CoIr2Fe (space group No. 59); DFT (PBEsol); a: 4.157 Å; b lattice parameter: 5.310 Å; c lattice constant: 4.431 Å; theoretical density: 16.95 g/cm^3; mean nearest-neighbour (NN) spacing: 2.533 Å; minimum first-shell distance around Fe: 2.533 Å